Computed values

monoclinic ZrO2 (P21/c), Al on Zr's site next to C on O's site, charge +1, on the O site with 3 Zr at 2.05 to 2.16 Å, atom: Zr with 6 O at 2.05 to 2.31 Å and 1 C at 2.39 Å, 2.2 Å from the defect / HSE06 ΔSCF on r2SCAN geometries (remark: such values missed their lab check, which had only other elements) / core-level Zr 3d binding-energy shift (relative to the perfect crystal) -0.62 eV
aqueous HF2⁻-induced Si–Si bond cleavage in SiF3–SiH2CH3, a cluster model for Si:C, 3 further explicit waters, etchant at 1 mol/L, associative path / B3LYP-D4/C-PCM (remark: this method missed its lab check) / Gibbs energy rise at 25 °C (between the two points that set ωB97M-V's barrier) 101.5 kJ/mol
one chlorine atom introduced into the amorphous W2C structure, in one cell, at the highest saddle of the easiest endless path, with nearby atoms W 2.28, W 2.35, W 2.35, W 2.40, C 2.41, C 2.48, W 2.88 Å away, without zero-point energy / r2SCAN (remark: not checked against measurements; a site's energy may be too low, if the glass itself settled; a most stable site has a host atom moved to another place, and a lower one may have been missed; for H in metallic glasses such barriers are mostly above the measured ones; a learned potential made the glass) / activation energy of diffusion 3.82 eV
the gas-phase abstraction Ga(C2H5)3 + O → Ga(C2H4)(C2H5)2 + OH / ωB97M-V//ωB97X-D3(BJ) / Eckart tunneling factor at the highest transition state (100 °C) 1 / Eckart tunneling factor at the highest transition state (200 °C) 1 / Eckart tunneling factor at the highest transition state (300 °C) 1 / Eckart tunneling factor at the highest transition state (400 °C) 1
surface reaction Ru(CH2CHCHCH2)(CO)3(ads) → Ru(CO)3(ads) + CH2CHCHCH2(ads) on CO-covered Ru(0001) (7.5 CO per nm²), 1.59 nm² cell / r2SCAN+rVV10//rev-vdW-DF2 (remark: the same calculation in rev-vdW-DF2 missed its lab check on clean surfaces' barriers; the saddle has no imaginary mode on a rigid slab) / activation barrier from the adsorbed reactant 1.37 eV / energy of the transition state relative to the gas-phase reactant -2.37 eV
β-Si3N4(0001) covered with NH2 (6.0 nm⁻²) and NH (6.0 nm⁻²), band of the free N-H stretch of hydrogen-bonded NH2 bonded to Si (the lower in wavenumber of 2 such; one mode per cell) at the reacting site after the step N-HfCl(NH2)2* + NH3 → N-Hf(NH2)3* + HCl (earlier: HfCl4 binds at N-H and loses Cl as HCl, then NH3 replaces the grafted group's Cl with NH2, releasing HCl (twice)), 1.5 nm² cell / r2SCAN+rVV10 (remark: not checked against measurements; the product may have lower forms) / infrared intensity (per cell, field normal to the surface) 0.2 km/mol
α-quartz silica, cadmium substituting for silicon, charge -1, spin 1/2, about C1 symmetry, nucleus: O with 1 Si at 1.57 Å and 1 Cd at 2.05 Å, 2.97 Å from the atom with the most spin / PBEsol on HSE06 geometries / isotropic ¹⁷O hyperfine coupling a -4.51 MHz / axial ¹⁷O hyperfine coupling b (A∥ = a + 2b) -20.5 MHz / net spin on the atom (in its Voronoi cell) 0.137 electrons
Si,Ti-codoped polar orthorhombic HfO2 (Pca2₁) with 6.25% Si and 6.25% Ti on the cation sites, stress-free, one quasi-random Hf28Si2Ti2O64 cell, uniform polarization reversal through the tetragonal structure / r2SCAN+rVV10 (remark: this method missed its lab check; the polar phase is strongly distorted; the tetragonal structure is distorted; real films switch at far lower fields) / intrinsic coercive field from the path's steepest slope (forward) 13.3 MV/cm / intrinsic coercive field from the path's steepest slope (backward) 12.3 MV/cm